{"formula": "amorphous In-Zn mixed oxide with a molar In-to-Zn ratio of 1:5", "case": "Zn atom (bonded to 5 O; 3.28 Å from the defect) at an O vacancy with one H 2.3 Å away (charge -1; as H on metal; the missing O was bonded to 1 In and 4 Zn; the metals nearest to the vacant site are Zn at 1.5 Å, Zn at 1.7 Å, Zn at 2.0 Å, Zn at 2.4 Å and In at 2.4 Å)", "xc": "r²SCAN", "remark": "such values missed their lab check; a learned potential made the glass; it may ionize in a larger cell; metals trap two of the electrons, and in HSE06 such forms are almost never as stable as charge +1", "quadrupole coupling C_Q of ⁶⁷Zn [MHz]": 17.1, "field-gradient asymmetry η": 0.56}
{"formula": "amorphous In-Ga-Zn oxide (In:Ga:Zn = 1:3:6)", "case": "Zn atom (bonded to 4 O at 1.90 to 2.07 Å), defect-free, quenched sample 6", "xc": "LAK on r2SCAN geometries", "remark": "such values missed their lab check; a learned potential made the glass", "quadrupole coupling C_Q of ⁶⁷Zn [MHz]": -22.4}
{"formula": "amorphous In-Zn mixed oxide with a molar In-to-Zn ratio of 1:2", "case": "Zn atom (bonded to 4 O; 2.88 Å from the defect) at an O vacancy holding one H (charge -1; as H on metal; the missing O was bonded to 2 In and 2 Zn; nearest metals Zn at 1.9 Å, In at 2.1 Å, Zn at 2.4 Å, In at 2.5 Å and Zn at 2.9 Å)", "xc": "r²SCAN", "remark": "such values missed their lab check; a learned potential made the glass; it may ionize in a larger cell; metals trap two of the electrons, and in HSE06 such forms are almost never as stable as charge +1; includes a lasting rearrangement of the glass", "quadrupole coupling C_Q of ⁶⁷Zn [MHz]": 20.8, "field-gradient asymmetry η": 0.35}
{"formula": "amorphous In-Zn mixed oxide with a molar In-to-Zn ratio of 1:3", "case": "Zn atom (bonded to 4 O; 3.17 Å from the defect) at interstitial H (charge +1; as a hydroxyl; nearest metals Zn at 2.4 Å, Zn at 2.5 Å, In at 2.6 Å, In at 2.9 Å and Zn at 2.9 Å)", "xc": "HSE06 on r2SCAN geometries", "remark": "such values missed their lab check; a learned potential made the glass; includes a lasting rearrangement of the glass", "quadrupole coupling C_Q of ⁶⁷Zn [MHz]": -9.8}
{"formula": "amorphous Ga-Zn mixed oxide with a molar Ga-to-Zn ratio of 1:5", "case": "Zn atom (bonded to 4 O; 2.88 Å from the defect) at interstitial H (charge -1; as a hydroxyl; nearest metals Zn at 2.3 Å, Zn at 2.3 Å, Zn at 2.4 Å, Zn at 2.6 Å and Zn at 2.9 Å)", "xc": "r²SCAN", "remark": "such values missed their lab check; a learned potential made the glass; it may ionize in a larger cell; metals trap two of the electrons, and in HSE06 such forms are almost never as stable as charge +1; includes a lasting rearrangement of the glass", "quadrupole coupling C_Q of ⁶⁷Zn [MHz]": -15.2, "field-gradient asymmetry η": 0.84}
{"formula": "non-crystalline In–Ga–Zn oxide with [In]:[Ga]:[Zn] = 2:1:3", "case": "Zn atom (bonded to 3 O; to 4 O without the defect; 1.44 Å from the defect) at an O vacancy (charge 0; the missing O was bonded to 2 In and 2 Zn; nearest metals Zn at 1.4 Å, In at 1.8 Å, Zn at 1.9 Å, In at 2.5 Å and In at 3.5 Å)", "xc": "HSE06 on r2SCAN geometries", "remark": "such values missed their lab check; a learned potential made the glass", "quadrupole coupling C_Q of ⁶⁷Zn [MHz]": -16.1}
{"formula": "non-crystalline In–Ga–Zn oxide with [In]:[Ga]:[Zn] = 1:4:1", "case": "Zn atom (bonded to 5 O; 3.93 Å from the defect) at interstitial H (charge +1; as a hydroxyl; nearest metals Zn at 2.5 Å, Ga at 2.5 Å, Ga at 2.6 Å, Zn at 2.6 Å and Ga at 2.7 Å)", "xc": "LAK on r2SCAN geometries", "remark": "such values missed their lab check; a learned potential made the glass", "quadrupole coupling C_Q of ⁶⁷Zn [MHz]": -28.2}
{"formula": "amorphous Ga-Zn mixed oxide with a molar Ga-to-Zn ratio of 2:1", "case": "Zn atom (with a share of the trapped electrons; neighbours O at 1.91 and 1.96 Å; nearest metal Ga at 2.32 Å; 1.83 Å from the defect) at an O vacancy holding one H (charge -1; as H on metal; the missing O was bonded to 2 Ga and 1 Zn; nearest metals Ga at 1.4 Å, Zn at 1.8 Å, Ga at 2.2 Å, Ga at 3.1 Å and Ga at 3.2 Å)", "xc": "HSE06 on r2SCAN geometries", "remark": "such values missed their lab check; a learned potential made the glass; metals trap two of the electrons", "quadrupole coupling C_Q of ⁶⁷Zn [MHz]": 45.3, "field-gradient asymmetry η": 0.57}
{"formula": "non-crystalline In–Ga–Zn oxide with [In]:[Ga]:[Zn] = 1:1:4", "case": "Zn atom (bonded to 4 O and 1 H; to 4 O without the defect; 2.19 Å from the defect) at an O vacancy holding two H (charge 0; as two H on metals; the missing O was bonded to 1 In, 1 Ga and 2 Zn; nearest metals Ga at 1.8 Å, Zn at 2.1 Å, In at 2.4 Å, Zn at 2.6 Å and Ga at 3.3 Å)", "xc": "r²SCAN", "remark": "such values missed their lab check; a learned potential made the glass", "quadrupole coupling C_Q of ⁶⁷Zn [MHz]": -22.3, "field-gradient asymmetry η": 0.88}
{"formula": "amorphous In-Zn mixed oxide with a molar In-to-Zn ratio of 5:1", "case": "Zn atom (bonded to 5 O; 2.67 Å from the defect) at interstitial H (charge -1; as H on metal; nearest metals In at 1.9 Å, In at 2.0 Å, Zn at 2.7 Å, In at 2.9 Å and In at 3.5 Å)", "xc": "HSE06 on r2SCAN geometries", "remark": "such values missed their lab check; a learned potential made the glass; usually not the lowest form at this charge; includes a lasting rearrangement of the glass", "quadrupole coupling C_Q of ⁶⁷Zn [MHz]": -18.3}
{"formula": "amorphous Ga-Zn mixed oxide with a molar Ga-to-Zn ratio of 1:1", "case": "Zn atom (neighbours O at 1.85, 1.92 and 1.95 Å; nearest metal Ga at 2.64 Å; 2.34 Å from the defect) at an O vacancy (charge +2; the missing O was bonded to 1 Ga and 3 Zn; nearest metals Ga at 2.1 Å, Zn at 2.2 Å, Zn at 2.3 Å, Zn at 2.4 Å and Zn at 3.7 Å)", "xc": "LAK on r2SCAN geometries", "remark": "such values missed their lab check; a learned potential made the glass", "quadrupole coupling C_Q of ⁶⁷Zn [MHz]": 48.9, "field-gradient asymmetry η": 0.65}
{"formula": "amorphous In-Zn mixed oxide with a molar In-to-Zn ratio of 1:1", "case": "Zn atom (bonded to 4 O; 3.26 Å from the defect) at an O vacancy (charge 0; the missing O was bonded to 4 In; nearest metals In at 1.4 Å, In at 2.0 Å, In at 2.4 Å, In at 2.5 Å and Zn at 3.3 Å)", "xc": "r²SCAN", "remark": "such values missed their lab check; a learned potential made the glass", "quadrupole coupling C_Q of ⁶⁷Zn [MHz]": 16.7, "field-gradient asymmetry η": 0.26}
{"formula": "non-crystalline In–Ga–Zn oxide with [In]:[Ga]:[Zn] = 5:1:6", "case": "Zn atom (bonded to 5 O; 2.40 Å from the defect) at an O vacancy (charge +2; the missing O was bonded to 2 In and 2 Zn; nearest metals Zn at 2.1 Å, In at 2.2 Å, In at 2.3 Å, Zn at 2.4 Å and Zn at 3.2 Å)", "xc": "HSE06 on r2SCAN geometries", "remark": "such values missed their lab check; a learned potential made the glass; the sign means little, as η is near 1", "quadrupole coupling C_Q of ⁶⁷Zn [MHz]": -19.4}
{"formula": "amorphous Ga-Zn mixed oxide with a molar Ga-to-Zn ratio of 1:2", "case": "Zn atom (bonded to 5 O; to 4 O without the defect; 2.37 Å from the defect) at interstitial H (charge +1; as a hydroxyl; nearest metals Zn at 2.4 Å, Zn at 2.4 Å, Zn at 2.4 Å, Ga at 2.6 Å and Zn at 2.8 Å)", "xc": "HSE06 on r2SCAN geometries", "remark": "such values missed their lab check; a learned potential made the glass; includes a lasting rearrangement of the glass", "quadrupole coupling C_Q of ⁶⁷Zn [MHz]": -7.6}